Compound & Symmetry & Case & Theory & Remark & Result \\
\hline
ordered Ga$_{0.5}$Al$_{0.5}$Sb & P$\bar{4}$m2, tetragonal & $\mathrm{Ti_{i}}$ defect, chemically ordered alloy & r2SCAN+rVV10 with HSE06 band edges & a lower state may be missing; a further charge may be stable & lowest stable charge 0.00 e \\
zinc blende ZnO doped with Y on 8.33% of cation sites, charge-compensated by cation vacancies on 4.17% of cation sites & - & cell and ions relaxed to zero stress, single Zn$_{42}$Y$_4$O$_{48}$ SQS cell & LDA & not checked against measurements & lattice constant a 4.494 Å \\
RhF$_6$ adsorbed on Si-terminated RhSi(011) (MnP type, axes b < a < c) carrying 20.2 preadsorbed Rh per nm² & - & supercell area of 1.58 nm² & rev-vdW-DF2 & an adsorbed state may be short-lived & shortest bond from adsorbate F to surface Rh 2.05 Å; longest Rh-F bond length within the adsorbate 2.06 Å \\
Ru deposition on the (10$\bar{1}$1) face of Ru via thermal ALD half-cycles of Ru(acac)3 and H$_2$ & - & doses: 10 Pa for 2 s then 100 Pa for 10 s, with 5 s purges, acac: acetylacetonate & a mean-field microkinetic model on optB88-vdW//rev-vdW-DF2 (worse than guessing on published processes) & this model missed its lab check; the precursor already loosens a ligand as it lands; the model has no sink for the precursor's carbon, so any that stays limits growth; no growth of Ru; that may be false, as this functional puts deposition too far uphill & net Ru growth per cycle (200 °C) 0.00 atoms/nm² \\
Si(001) with an overlayer of Si$_4$O$_5$N$_2$ & - & Si atom (bonded to 3 O at 1.63 to 1.64 Å and 1 N at 1.72 Å; bonded to the added O; 2.7 Å into the amorphous Si4O5N2 from the interface) at an N dangling bond (backed by two Si) with O in place of the N (charge 0; 3.6 Å into the amorphous Si4O5N2 from the interface) in a stack & HSE06 ΔSCF & atoms' shifts narrowly missed their lab check; one small model of the interface; the frozen core made Si's shifts 12% too large in test molecules & core-level Si 2p binding-energy shift (relative to the same atom without the defect) 0.40 eV \\
bare Ge(100), with buckled dimers (p(2×2)) & - & C atom (in C2H6N; bonded to 3 H and N; one of 2 alike) of the adsorbed product of the step Ti(NMe2)4 → Ti(NMe2)3* + NMe2*, coverage 0.78 per nm² & r2SCAN on r2SCAN+rVV10 geometries & the product may have lower forms & Bader charge of C (ground state) 0.38 e; Bader charge of C (with the core hole, counting its charge) -0.76 e; adsorbate's gain of Bader electrons with the core hole (which overstates the charge transfer) 0.17; range of the initial-state C 1s shifts over the like atoms (highest less lowest) 0.12 eV \\
amorphous Ta$_2$O$_5$ with one added Co atom & - & E$_F$ = (E$_{VBM}$ + E$_{CBM}$)/2 & HSE06 on r2SCAN geometries & not checked against measurements; a learned potential made the glass & most stable charge state 2 e \\
NH/TiN(111) (1 ML, bulk-continuation N sites) & - & surface Ti atom (bonded to 3 N, and to 2 O of the adsorbate; 0.8 Å above the adsorbate-free surface's top heavy atom) beside intact adsorbed O2, θ = 1.08 nm⁻² & r2SCAN ΔSCF on r2SCAN+rVV10 geometries & its lab check passed, but had no case like this; an idealized termination; a bond of the surface opens & core-level Ti 2p3/2 binding-energy shift (relative to the substrate's own line) 0.95 eV; initial-state part of the Ti 2p3/2 shift (relative to the substrate's own line) -0.29 eV; final-state (screening) part of the Ti 2p3/2 shift (relative to the substrate's own line) 1.24 eV \\